compound	system	theory	remark	result
otherwise hydrogen-terminated Si(110) surface	reaction Si2H6(g) → Si2H5* + H* (dissociative adsorption) at two bonded surface atoms (bare Si and bare Si), lateral cell area of 1.25 nm²	RPBE//r²SCAN+rVV10	not checked against measurements	adsorption energy before reaction (negative if bound) 0.19 eV; product energy referenced to the separated reactants -1.57 eV
α-cristobalite SiO2(101) with 4.9 single silanols per nm²	reaction O-Ru(EtCp)* + H2O → O-Ru(OH)* + EtCpH (co-reactant's ligand exchange; following O-H* + Ru(EtCp)(dmpd) → O-Ru(EtCp)* + Hdmpd; the grafted Ru is bonded to one O and one OH of the surface; dmpd = 2,4-dimethylpentadienyl), 1.63 nm² cell	ωB97M-V//r²SCAN+rVV10	not checked against measurements	adsorption energy before reaction (negative if bound) -0.87 eV; overall reaction energy, from separated reactants to separated products 3.02 eV; energy of the separated products relative to the separated reactants, at the best site found 2.62 eV; energy of the adsorbed products relative to the separated reactants, before desorption 0.31 eV; energy required to desorb the gaseous product 2.71 eV
otherwise hydrogen-terminated Si(110) surface	reaction SiH2Cl2(g) → SiH2Cl* + Cl* (dissociative adsorption; SiH2Cl goes to the Ge atom and Cl to the Si atom) at two bonded surface atoms (bare Si and bare Ge), lateral cell area of 1.25 nm²	rev-vdW-DF2//r²SCAN+rVV10	not checked against measurements	adsorption energy before reaction (negative if bound) -0.35 eV; product energy referenced to the separated reactants -1.80 eV
H/Ge(110) at a coverage of one H on every top-layer Ge atom	etch step (*Ge)(*GeH)2GeH + H2O(g) → (*Ge)(*GeH)2Ge(OH) + H2(g) (H2O replacing H), 1.36 nm² slab model	HSE06-D3(BJ)//r²SCAN+rVV10	not checked against measurements	reactant adsorption energy (negative if bound) -0.13 eV; energy of the separated products relative to the separated reactants 0.08 eV; reaction energy before product desorption (relative to isolated reactants) 0.02 eV; E_des of the gaseous product 0.07 eV